We ran r2SCAN+D3(BJ) on monoclinic ordered GaTe₀.₂₅Se₀.₅S₀.₂₅ (space group P2/m, no. 10) and found that its orientationally averaged effective hole mass (harmonic average) is 0.337 m_e.

We ran AM05 on Al substituting for Ag in phi-AgIn2 (space group I4/mcm) (1 in 8) (remark: doubtful: it includes the strain energy of another functional's geometry) and found that its substitution energy is 0.29 eV.

We ran r2SCAN+D3(BJ) on a neutral Hf vacancy (site 3 of 3) in Hf3VS8 (space group P2/m) (24-atom cell) and found that its avg. 1NN radial relaxation around the defect (+ outward, − inward) is -0.032 Å and its maximum host-atom displacement is 0.143 Å.

We ran r2SCAN+D3(BJ) on monoclinic InLuI₆ (space group C2, no. 5) and found that its formation energy is -1.35 eV/atom.

When tetragonal ordered Mg₀.₂Cd₀.₄Hg₀.₄Se (space group I4̄m2, no. 119) is calculated with WC, the calculated E_gap is 0.20 eV.

When cubic IrMoNbZr (space group F4̄3m, no. 216) is calculated with PET-OMat-S (machine-learned potential), the G_VRH is 88.77 GPa, the aggregate Young's modulus Y (VRH) is 232.5 GPa, the second-order elastic constant C11 is 357.1 GPa, the second-order elastic constant C12 is 127.0 GPa, the second-order elastic constant C44 is 74.57 GPa and the VRH Poisson's ratio is 0.310.

We ran PET-OMAD-S+D3(BJ) (machine-learned potential) on Cl substituting for Te in tetradymite-type Sb2SeTe2 (space group R-3m) (1 in 14) and found that its substitution energy is -0.55 eV.

When a neutral copper antisite on the nickel site in orthorhombic NiCoCuS₄ (space group Imma, no. 74) (28-atom supercell, elemental reference states) is calculated with HSE06 (remark: doubtful: it includes the strain energy of another functional's geometry), the formation energy E_f is 2.10 eV.

When an aluminum-on-indium substitution in wolframite-type VInO₄ (substituted fraction x = 1/4) is calculated with r2SCAN, the unit-cell edge length a is 4.620 Å, the lattice parameter b is 5.584 Å, the unit-cell edge length c is 4.892 Å, the doped-site bond distance d_avg, averaged over the 6 nearest neighbours is 1.982 Å and the relative change in mean atomic volume is -4.251 %.

We ran SOGGA on Pb3SnSe3Te (space group P4mm) (remark: doubtful: it includes the strain energy of another functional's geometry) and found that its formation energy is -0.43 eV/atom.

We ran r2SCAN on a neutral selenium-site vacancy in tetragonal Pb₃S₂Se (space group P4/mmm, no. 123) (24-atom simulation cell) and found that its avg. 1NN radial relaxation around the defect (+ outward, − inward) is -0.071 Å and its maximum host-atom displacement is 0.436 Å.

When a neutral Sb vacancy (next to 4 In) in In7GaAs6Sb2 (space group Pm) (32-atom cell) is calculated with HSE06, the calculated HOMO-LUMO gap is 0.000 eV.

When tetragonal HfO₂(100) (3.6-Å-thick slab) is calculated with PET-OMat-S+D3(BJ) (machine-learned potential) (remark: doubtful: the cells may differ in a second way, such as a distortion that only some of them made, so their differences needn't come from the stated change), the surface energy per unit area is 1.22 J m-2.

When LaScNi2Ga2 (space group P-3m1) is calculated with PET-OMat-S (machine-learned potential), the second-order elastic constant C44 is 18.26 GPa and the VRH Poisson's ratio is 0.364.

We ran r2SCAN+D3(BJ)-ATM on a 2D slab of monoclinic Mo₂WSn₂S₁₀ (space group Cm, no. 8) (layer count 2) and found that its calculated smallest direct gap is 0.548 eV.

We ran r2SCAN on a neutral Au-on-Ca antisite in CaPdAu (space group C2/m) (36-atom cell) and found that its density of electronic states g(E) within roughly 0.4 eV on either side of the Fermi level is 0.330 states/eV per atom.

We ran PBEsol on orthorhombic CuLaO₃(100) (space group Pbcm, no. 57) (8.0-Å-thick slab) and found that its ionisation energy is 4.93 eV.

We ran WC on cubic CoMnCrSi(110) (space group F4̄3m, no. 216) (4.0-Å-thick slab) (remark: doubtful: the run may have ended in a false, metastable or unconverged electronic or spin state) and found that its magnetization M is 1.57 μB/atom.

We ran EV93 on a bromine-on-sulfur substitution (site 2 of 3) in wurtzite-stannite HgCu₂GeS₄ (space group Pmn2₁, no. 31) (substituted fraction x = 1/16) and found that its calculated widest DOS gap near the Fermi level EF is 0.275 eV and its calculated HOMO-LUMO gap is 0.000 eV. Experiment gives undoped HgCu2GeS4 (high-temperature orthorhombic, Pmn21) a band gap of 1.6 eV.

When a neutral indium-site vacancy in tetragonal InNbMg₂ (space group P4/mmm, no. 123) (32-atom supercell, elemental reference states) is calculated with vdW-DF2, the formation energy E_f is 1.82 eV.

We ran PET-OMat-S (machine-learned potential) on HgZn4S4Se (space group Imm2) and found that its formation energy is -0.65 eV/atom.

We ran BEEF-vdW on a gold-on-silicon substitution in hexagonal Bi₂Si₃O₉ (space group P6₃/m, no. 176) (substituted fraction x = 1/6) and found that its net spin magnetic moment per cell is 0.998 μ_B and its largest single-site spin moment (m_max) is 0.260 μ_B.

When rhombohedral ordered Cd₀.₂₅Zn₀.₇₅S(112̄0) (space group R3m, no. 160) (3.9-Å-thick slab) is calculated with PBEsol, the electron affinity is 3.47 eV.

When tetragonal Rh₃Si(101) (space group I4/mcm, no. 140) (4.3-Å-thick slab) is calculated with r2SCAN, the WF is 4.91 eV.